Formula  Functional  Specific surface energy [J m-2]
orthorhombic IrSi(011) surface  r2SCAN meta-GGA  1.7